We ran MACE-MPA-0 (machine-learned potential) on rhombohedral Ni3Ba (R-3m, rhombohedral) and found that its volume is 20 Å³/atom.
When tetragonal PbAg2SiO4 (I-4, tetragonal) (at 4 GPa) is calculated with r²SCAN, the calculated minimum vertical band gap is 1.908 eV.
We ran LDA on trigonal SnMoS2Te2 (P-3m1, trigonal) (on the lattice of ZrSnS2Te2) (remark: doubtful) and found that its density of electronic states g(E) within roughly 0.2 eV on either side of the Fermi level is 0.848 states/eV per atom.
We ran HISS on hexagonal GaMnNb (P63/mmc, hexagonal) and found that its calculated E_gap is 0.0 eV.
We ran r²SCAN on orthorhombic FeMn3Nb4 (Pmmm, orthorhombic) (remark: doubtful: it includes the strain energy of another functional's geometry) and found that its E_f is 0.0 eV per atom.
We ran HSE06+BSE on orthorhombic Be2C3 (Pnnm, orthorhombic) and found that its refractive index n at 589 nm with electron-hole interaction is 2.861.
When trigonal Al2GaAs3 (P3m1, trigonal) (+2.4% biaxial strain in the (0001) plane) is calculated with GGA-PBEsol, the directional harmonic mean hole mass ⟨1/m_h*⟩⁻¹ is 0.151 m_e, the energy relative to the unstrained structure is 12.37 meV/atom and the average in-plane normal stress (+ tensile, − compressive) is 3.498 GPa.
We ran r2SCAN+D3(BJ) on monoclinic C18H8N4O2 (C2/m, monoclinic) (at 4 GPa) and found that its directional harmonic mean hole mass ⟨1/m_h*⟩⁻¹ is 1.612 m_e.
When monoclinic ZnCu2Si2 (C2/m, monoclinic) (-2% biaxial strain in the (001) plane) is calculated with MACE-MPA-0 (machine-learned potential), the energy relative to the unstrained structure is 4.894 meV/atom and the average in-plane normal stress (+ tensile, − compressive) is -2.635 GPa.
When tetragonal Al5Cu4Ir (P4/mmm, tetragonal) is calculated with HSE, the E_f is -0.4 eV per atom.
We ran HSE on orthorhombic PdK2O2 (Cmc21, orthorhombic) and found that its calculated E_gap is 3.3 eV.
When Cu3Au-type SnPt3 (+5.4% shear strain between [110] and [001]) is calculated with r2SCAN+SOC, the density of electronic states g(E) within roughly 0.2 eV on either side of the Fermi level is 0.322 states/eV per atom, the average band velocity magnitude at E_F is 2.664 10⁵ m/s, the energy relative to the unstrained structure is 10.90 meV/atom and the shear component of the stress tensor is 3.983 GPa.
When Ni3AgCuAl3 (Pmm2) is calculated with SevenNet-0 (machine-learned potential), the G_Hill is 37.33 GPa, the Hill-averaged Young's modulus is 102.7 GPa, the Poisson's ratio (Voigt–Reuss–Hill average) is 0.375, the longitudinal wave velocity of the polycrystalline aggregate is 5.247 km s⁻¹, the transverse sound velocity v_t of the polycrystalline aggregate is 2.344 km s⁻¹ and the Debye temperature (elastic) is 334.1 K.
When SrBi2O6 (P-31m) (+3% uniaxial strain along [11-20]) is calculated with GGA-PBEsol, the median optical transition energy is 6.592 eV, the energy relative to the unstrained structure is 4.867 meV/atom and the applied uniaxial stress (σ > 0 for tension) is 3.434 GPa.
When PdIn (P6/mmm) is calculated with r²SCAN, the K_0 is 110 GPa.
We ran r²SCAN on orthorhombic Ga6Co5Mn (Cmmm, orthorhombic) (on the lattice of MnCo5Al6) and found that its density of electronic states g(E) within roughly 0.4 eV on either side of the Fermi level is 0.441 states/eV per atom, its spin polarization near E_F is 9.10 % and its maximum local spin moment is 3.355 μ_B.
We ran vdW-DF2 on orthorhombic NiPtFe3Ti (Amm2, orthorhombic) (remark: doubtful) and found that its magnetic moment is 1.1 μ_B/atom.
We ran mBJ on MgHg2Zn3Se6 (Cm) and found that its calculated E_gap is 1.5 eV.
When orthorhombic NiPtFeMn (Pmmm, orthorhombic) is calculated with vdW-DF2, the density of electronic states g(E) within roughly 0.2 eV on either side of the Fermi level is 1.184 states/eV per atom, the spin polarization near E_F is 7.83 % and the maximum local spin moment is 2.854 μ_B.
When tetragonal RbCsH2 (P4/mmm, tetragonal) (+1.2% biaxial strain in the (110) plane) is calculated with PBEsol+D3(BJ), the calculated E_gap is 2.4 eV.
When orthorhombic Cu2CdCo6Si3 (Cmmm, orthorhombic) is calculated with r²SCAN (remark: doubtful: a missing or small moment may come from starting with too little spin, or none), the density of electronic states g(E) within roughly 0.4 eV on either side of the Fermi level is 0.643 states/eV per atom.
We ran r²SCAN on tetragonal Fe2CsP2 (I4/mmm, tetragonal) (on the lattice of CsFe2As2) (remark: doubtful) and found that its magnetic moment is 0.4 μ_B/atom.
We ran PET-OMAD-S (machine-learned potential) on tetragonal ZnTi5Si2 (I4/mmm, tetragonal) (remark: without LO-TO splitting) and found that its top zone-centre optical mode is 359 1/cm.
When trigonal Al3PAs2 (P-3m1, trigonal) is calculated with GGA-PBEsol, the K_0 is 95 GPa.